{"formula": "reaction SiH3CH3* → CH3* + SiH3* on Ni/Si-terminated NiSi(111) precovered with 1.9 dmap per nm²", "case": "1.54 nm² cell, dmap: 1-dimethylamino-2-propoxide", "xc": "rev-vdW-DF2", "remark": "not checked against measurements; an adsorbed state may be short-lived; the layer has a lower arrangement that the search missed", "energy change of the surface reaction, each species adsorbed on its own [eV]": -1.18}
{"formula": "VN", "sg": "P-6m2", "case": "Ti migration by the vacancy mechanism, on V's site, paired with a vacancy of V", "xc": "r²SCAN", "remark": "this method missed its lab check", "activation energy for diffusion with a frozen-in vacancy concentration [eV]": 2.12}
{"formula": "amorphous HfAl2O5", "case": "reaction Hf-O + H2 → Hf-H + H-O of one molecule with one Hf-O bond, at one 1.93 Å bond picked for a low transition state, with the attacked Hf bonded to 7 O, and the leaving O to 2 Hf at an angle of 150° to the bond, in the product", "xc": "r2SCAN+rVV10", "remark": "a learned potential made the glass; the attacked bond doesn't fully break", "distance of the departing oxygen atom from the attacked hafnium atom [Å]": 2.11, "Hf(attacked)–H(attacking, from the molecule) distance [Å]": 1.84, "attacking hydrogen–transferred hydrogen separation [Å]": 2.95, "internuclear distance r from the migrating H to the leaving-group O [Å]": 0.99}
{"formula": "Ge dangling bond backed by two Ge atoms and one Si atom near the interface of SiO2 on Si0.25Ge0.75(001) at its own lattice constant", "case": "0.5 Å into the Si0.25Ge0.75 from interface 2, total charge 0, reaction: Ge-H + H2O → Ge-OH + H2", "xc": "HISS + transition-state theory with a kT/h prefactor", "remark": "one path at one site in one model; the products have a lower arrangement; not checked against measurements", "log10 of the ZPE-corrected reverse rate constant in s⁻¹ at 125 °C": 0.2, "log10 of the ZPE-corrected reverse rate constant in s⁻¹ at 400 °C": 5.6}
{"formula": "gaseous TeH(NiPr2)", "case": "name: (diisopropylamido)hydridotellurium", "xc": "G0W0@ωB97X-D3(BJ)//ωB97X-D3(BJ)", "remark": "not checked against measurements", "binding energy of occupied level 8 counted down from the HOMO, degenerate levels counted once [eV]": 12.7, "binding energy of occupied level 9 counted down from the HOMO, degenerate levels counted once [eV]": 13.6, "binding energy of occupied level 10 counted down from the HOMO, degenerate levels counted once [eV]": 13.8, "binding energy of occupied level 11 counted down from the HOMO, degenerate levels counted once [eV]": 13.9, "binding energy of occupied level 12 counted down from the HOMO, degenerate levels counted once [eV]": 14.3, "binding energy of occupied level 13 counted down from the HOMO, degenerate levels counted once [eV]": 14.9}
{"formula": "Ge(001)-2×1 surface without adsorbates", "case": "band of the bend of GeH bonded to three Ge (2 modes per cell) at the reacting site after the step AsH3(g) → AsH2* + H* (at the two atoms of one dimer (bare Ge and bare Ge)), computational cell 2.6 nm² in area", "xc": "rev-vdW-DF2", "remark": "not checked against measurements; the product may have lower forms", "IR intensity per cell with the field normal to the surface [km/mol]": 0.7}
{"formula": "β-trisilicon tetranitride", "case": "C incorporated on the Si sublattice neighboring C incorporated on the Si sublattice, spin magnetic moments of 1 and 0 μB in charge states -1 and -2, respectively, metastable in charge state -2", "xc": "HSE06 + one-dimensional multiphonon theory", "remark": "one charge is never the lowest (negative U); depends on where the coupling is taken; such values missed their lab check badly, and real capture can be far faster", "electron capture cross-section σn at 300 K via direct multiphonon emission, defect charge q = -1 before capture [cm²]": 8.3e-18, "electron capture cross-section σn at 150 K via direct multiphonon emission, defect charge q = -1 before capture [cm²]": 1.1e-18, "electron capture cross-section σn at 450 K via direct multiphonon emission, defect charge q = -1 before capture [cm²]": 2.4e-17, "nonradiative electron capture coefficient at 300 K, direct multiphonon emission, for a center initially in charge state -1 [cm³/s]": 1.1e-10, "activation energy of the electron capture cross-section near 300 K, charge state -1 [eV]": 0.07}
{"formula": "gallium monoarsenide", "case": "As on the Ga site neighboring O incorporated on the As sublattice, charge 0, spin 1/2, about C3v symmetry, nucleus: As with 4 Ga at 2.45 to 2.48 Å, 8.31 Å from the atom with the most spin, mean of 6 alike", "xc": "r2SCAN on HSE06 geometries", "remark": "this charge is never the stable one; the cell is far too small for this state; the sign means little, as η is near 1", "CQ(⁷⁵As) [MHz]": 10.4}
{"formula": "m-phase HfO2 (P21/c) containing silicon at 6.25% and tin at 6.25% of all cations", "case": "cell and ions relaxed to zero stress, single Hf28Si2Sn2O64 SQS cell", "xc": "r²SCAN", "remark": "not checked against measurements", "smallest of the three pseudocubic lattice parameters [Å]": 5.088, "intermediate-length cell edge in the pseudocubic setting [Å]": 5.099, "longest pseudocubic lattice constant [Å]": 5.355}
{"formula": "interstitial O at the asymmetric 35.4° grain boundary (1 -4 1)/(-11 -4 5) (Σ27) in fcc Ir", "case": "site ranked 64 of 123 from the most stable by a learned potential, 1.06 solute atoms per nm²", "xc": "r²SCAN", "minimum O–Ir separation [Å]": 1.97, "QTAIM (Bader) atomic charge of the O solute [e]": -0.93, "O solute Voronoi volume [Å^3]": 11.0}
{"formula": "acetic acid adsorbed on Si(111), with one F on each top Si atom", "case": "molecular adsorption, coverage 0.87 nm⁻²", "xc": "ωB97M-V//r2SCAN+rVV10", "remark": "not checked against measurements; an idealized termination", "adsorption energy (negative if bound) [eV]": -0.68}
{"formula": "an antiparallel bilayer of Bi2Te3 midway between AbCaB CbAcB and AbCaB AcBaC stacking", "case": "sites lettered from the bottom, anions in capitals", "xc": "optB86b-vdW", "remark": "not checked against measurements; sensitive to the choice of valence shells", "energy relative to AbCaB CbAcB stacking [meV per unit cell]": 36.09, "vdW gap d_vdW (atomic plane to atomic plane) [Å]": 3.076}